Calculated properties

r²SCAN run on Rh₂TiSn [I4/mmm, #139] finished: shear modulus = 77 GPa, Young's modulus = 206 GPa
r²SCAN run on BiMo₂O₇ [P2/c, #13] finished: shear modulus = 42 GPa, Young's modulus = 108 GPa
r²SCAN run on UCo₃B₂ [P6/mmm, #191] finished: shear modulus = 135 GPa, Young's modulus = 342 GPa
r²SCAN run on LiMg₃Cu₄Sb₄ [P4̄3m, #215] finished: shear modulus = 46 GPa, Young's modulus = 114 GPa